First-principles data

formula & space group & system & theory & remark & result \\
\hline
monoclinic AgO (10$\bar{1}$) surface & - & O-terminated, with 2 Ag beneath & r²SCAN & - & directionally averaged tensile surface stress 0.4 N/m \\
Sr$_{3}$AlAs$_{3}$ & Cmce & self-trapped hole & r²SCAN+rVV10 & no self-trapped carrier was found & self-trapping energy 0.00 eV \\
half-Heusler TiIrSb (111) surface & - & Sb-terminated, with Ir beneath, from the bulk band edges & HSE06 & - & IP 4.98 eV \\
SrRuO3 & I4/mcm & dilute Hf solute & r²SCAN & it replaces Ru; with a chemical potential of -1.12 eV for the replaced atom & solution energy relative to the elemental solute -9.12 eV \\
HfZrO$_{4}$ & Pc & substitutional Al on the Zr site adjacent to substitutional Ga on the Hf site ($\mathrm{Al_{Zr}}$–$\mathrm{Ga_{Hf}}$), an ordered alloy & HSE06 & - & total magnetic moment in charge state -2 0 μB \\
LiTaO$_{3}$ & P$\bar{1}$ & neutral Li vacancy ($\mathrm{V_{Li}}$), Li-rich & r²SCAN & - & formation energy without structural relaxation 6.13 eV; change in total magnetic moment 1 μB \\
AgCuHgSiS$_{4}$ (101) surface & I$\bar{4}$ & terminated by half a plane of Hg, with S beneath & r²SCAN & - & mean surface energy γ 0.38 J m⁻²; mean surface stress (f$_{xx}$ + f$_{yy}$)/2 (tension positive) -0.2 N/m \\
AgCuInGaTe$_{4}$ & I$\bar{4}$ & substitutional Mg on the In site ($\mathrm{Mg_{In}}$) & r²SCAN+rVV10 with HSE06 band edges & - & (-/0) defect level above the top of the valence band 0.03 eV; (-/0) defect level below the bottom of the conduction band 1.08 eV \\